Calculated properties

| Crystal | System | Theory | Remark | O 1s binding energy relative to the average for oxygen in the defect-free film [eV] |
|---|---|---|---|---|
| low-density amorphous InGaZnO4 (5.53 g/cm³) | O atom (neighbours Ga at 1.83 Å (which has 4 O), Ga at 1.89 Å (4 O), In at 2.20 Å (6 O)), quenched structure 5, no defects | LAK ΔSCF on r²SCAN geometries | not checked against measurements; a learned potential made the glass | 0.10 |